{"formula": "CaCdSi2N4", "sg": "I-4", "xc": "r²SCAN", "formation energy [eV/atom]": -1.08}
{"formula": "AgCdAlS3", "sg": "Cm", "xc": "HSE06", "formation energy [eV/atom]": -0.84}
{"formula": "NiAs-type ScTe", "xc": "HSE06", "remark": "doubtful: it includes the strain energy of another functional's geometry", "formation energy [eV/atom]": -1.33}
{"formula": "Cu3AsS4", "sg": "I-42m", "xc": "PET-OMAD-S (machine-learned potential)", "formation energy [eV/atom]": -0.24, "experiment": "Cu3AsS4 (phase not stated): formation enthalpy -172.2 kJ/mol (298 K, EMF)"}
{"formula": "TaNbC", "sg": "Cm", "xc": "r²SCAN", "formation energy [eV/atom]": -0.64}
{"formula": "monoclinic In2Ga2STe2Se", "sg": "Pm", "xc": "PET-MAD-S 1.6+D3(BJ) (machine-learned potential)", "formation energy [eV/atom]": -0.56}
{"formula": "trigonal Re3SnS6Se2", "sg": "P3m1", "xc": "HSE06+D3(BJ)", "formation energy [eV/atom]": -0.27}
{"formula": "trigonal B2Al4N5As", "sg": "P3m1", "xc": "r²SCAN", "formation energy [eV/atom]": -0.87}